DFT-HSE06 run on Cs2Rb2Cd4Sb3As (I4mm) finished: energy of mixing from CsRbCd2Sb2 and CsRbCd2As2 in the P4mm structure = 7.673 meV/atom